Simulation summary

Compound & Case & Functional & Remark & Adsorption energy E$_{ads}$ (negative = bound) [eV] & Change in adsorption energy relative to the clean surface (positive = weaker binding) [eV] \\
\hline
F atom adsorbed on Mo(321) at a F precoverage of 5.4 nm⁻² & lateral cell area: 1.11 nm² & optB88-vdW//rev-vdW-DF2 & the same calculation in rev-vdW-DF2 missed its lab check on clean surfaces & -5.12 & 0.68 \\